Computed values

When an O atom (bonded to 2 In and 2 Ga; to 1 In and 2 Ga without the defect; 2.50 Å from the defect) at interstitial H (charge -1; as H on metal; nearest metals Ga at 1.6 Å, In at 2.0 Å, Ga at 2.9 Å, Ga at 3.1 Å and Ga at 3.1 Å) in low-density amorphous InGaZnO₄ (5.24 g/cm³) is calculated with DFT (r2SCAN) (remark: such values missed their lab check; a learned potential made the glass; usually not the lowest form at this charge), the oxygen-17 quadrupolar coupling C_Q is -2.02 MHz and the EFG tensor asymmetry is 0.39.